Computed values

## CuHg2AlTe4 [#121]
r2SCAN results
formation energy: -0.30 eV/atom

## ScNb3N4 [#221]
r2SCAN results
magnetic moment: 0.00 μB/atom

## L21 Co2MnAl
r2SCAN results
spin polarisation of the current, negative for the minority spin: 52 %
lowest plasma frequency of any direction: 2.24 eV
highest plasma frequency of any direction: 2.24 eV
resistivity times mean free path: 26.3 10⁻¹⁶ Ω m²
resistivity times mean free path, along the best axis: 26.3 10⁻¹⁶ Ω m²
resistivity times mean free path, along the worst axis: 26.3 10⁻¹⁶ Ω m²

## TmFe4Si2 [Pnnm]
r2SCAN results
shear modulus: 77 GPa
Young's modulus: 196 GPa

## K2HfO3 [P63/mcm]
r2SCAN+rVV10 results
volume: 14.9 Å³/atom

## SrAg5In7 [#44]
r2SCAN+rVV10 results
formation energy: -0.20 eV/atom

## GaAlSb2 [#160]
r2SCAN+rVV10 results
calculated band gap: 0.68 eV

## Ga2ZrI6 [R-3]
HSE06 results
calculated least direct gap: 1.75 eV